BaAg3Cd2 in P6/mmm, (11-20) surface / r2SCAN meta-GGA / work function: 3.50 eV
Pd₄In₃ in #148 / r2SCAN meta-GGA / density: 10.66 g/cm³ / energy above competing phases: 21 meV/atom / cohesive energy: 3.94 eV/atom / states at Fermi level: 0.37 per eV per atom
Ti4NbN4 in C2/m / r2SCAN meta-GGA / net moment: 0.00 μB/atom
scheelite-type calcium selenate / HSE06 hybrid DFT / lattice thermal conductivity in its best direction at 300 K by the Boltzmann equation in HSE06: 3.64 W/(m K)
CuSbS in Pnma / Boltzmann equation in r2SCAN / share of the lattice thermal conductivity that is tunnelling between modes at 300 K by the Boltzmann equation in r2SCAN: 1.94 % / mean width of the phonons, as a share of their frequency, in r2SCAN at 300 K: 2.6 %
Y₂CTe in #194 / HSE06 hybrid DFT / theoretical band gap: 0.00 eV
Sr3TaAs3O in Pnma / r2SCAN meta-GGA / static permittivity: 12.1
PbCl2-type BaBrCl in Pnma / PBEsol, with HSE06's band energies / momentum relaxation time of holes: 1 fs / hole mobility from full matrix elements, along the best axis: 1 cm²/(V s) / size of the Seebeck coefficient with 10¹⁸ holes per cm³, by that model: 670 μV/K / holes' density-of-states mass on HSE06's bands: 5.61 mₑ / weighted electron mobility, the mobility times the density-of-states mass to the power 3/2: 6 cm²/(V s) / weighted hole mobility, the mobility times the density-of-states mass to the power 3/2: 8 cm²/(V s)